First-principles data

At the scalar-relativistic r²SCAN level, an isolated pair of neutral N and Cs atoms (lowest electronic state found, head-on collision, by centre-of-mass energy) (remark: not checked against measurements) shows a closest-approach distance at 1 eV of 1.749 Å, a closest-approach distance at 3 eV of 1.572 Å, a closest-approach distance at 10 eV of 1.370 Å, a closest-approach distance at 30 eV of 1.165 Å, a closest-approach distance at 100 eV of 0.923 Å and a closest-approach distance at 300 eV of 0.682 Å.